Computed values

[DFT (LDA)] HfTa₂N (space group P4/nmm, No. 129), dilute Sr dopant: enthalpy of dissolution per Sr atom = 2.04 eV, ΔH_sol(Sr) at saturation = 2.04 eV, ΔV per Sr atom = 8.6 Å^3